formula & system & functional & remark & electron-impact ionization rate coefficient (Maxwellian electrons, kT = 2 eV) [m³/s] & electron-impact ionization rate coefficient (Maxwellian electrons, kT = 3 eV) [m³/s] & electron-impact ionization rate coefficient (Maxwellian electrons, kT = 5 eV) [m³/s] & electron-impact ionization rate coefficient (Maxwellian electrons, kT = 10 eV) [m³/s] \\
\hline
gaseous LaMe3 & name: trimethyllanthanum & binary-encounter-Bethe (BEB) theory on Hartree-Fock orbitals with an ωB97M-V threshold & not checked against measurements; Hartree-Fock's electronic state may differ from DFT's & 1.3e-15 & 7.5e-15 & 3.6e-14 & 1.5e-13 \\
gaseous SiF3O & name: trifluorosiloxy radical & binary-encounter-Bethe (BEB) theory on Hartree-Fock orbitals with an ωB97M-V threshold & not checked against measurements & 6.9e-18 & 1.4e-16 & 2e-15 & 1.9e-14 \\